Computed values

At the DFT-PBEsol level, tetragonal ordered Mg₀.₄Cd₀.₆Se (I4̄m2) (remark: doubtful) shows a static dielectric constant of 9.3. According to DFT-HSE06, Lu2TeS (R3m) has an elastic constant C33 of 149.4 GPa, an elastic constant C44 of 68.86 GPa, a Poisson's ratio (Hill average) of 0.243, a longitudinal speed of sound in a polycrystal of 4.117 km/s, a transverse speed of sound in a polycrystal of 2.400 km/s and an elastic Debye temperature of 278.1 K. According to DFT-r2SCAN, B19 TiPt (Pmma) (remark: without LO-TO splitting) has a highest zone-center phonon of 257 cm⁻¹. At the PET-OMat-S (machine-learned potential) level, monoclinic ordered Ge₀.₂₅Si₀.₇₅ (P2/m) (-0.5% biaxial strain parallel to (010)) shows a volume of 21.0 Å³ per atom. According to SevenNet-0 (machine-learned potential), orthorhombic MoNbNi (Ima2) has a bulk modulus of 230 GPa. According to DFT-HSE06, orthorhombic N₂ScY (Pmmn) has a computed band gap of 0.99 eV. At the PET-OMAD-S (machine-learned potential) level, monoclinic ordered SrCd₂Al₀.₅In₀.₅Si (C2) (under 1 GPa pressure) shows a volume of 22.7 Å³ per atom. At the DFT-PBEsol level, tetragonal BiHf₂KO₆ (P4mm) shows a computed smallest direct gap of 3.046 eV.